trigonal MgCdZn₂S₄ (space group P3m1) was studied in PBEsol+D3(BJ), where its electron effective mass equals 0.16 m_e. Within DFT-PBE, orthorhombic SnSi₃O₈ (space group Immm) is found to have an electron effective mass of 0.35 m_e. Within r2SCAN+D3(BJ), CdSn2ZnO4 (space group P4/nmm) (remark: doubtful) is found to have an electron effective mass of 0.45 m_e. Within mBJ, orthorhombic Li₂CdSnS₄ (space group Pmn2₁) (under biaxial strain of +1.5% in the (010) plane) is found to have an electron effective mass of 0.41 m_e.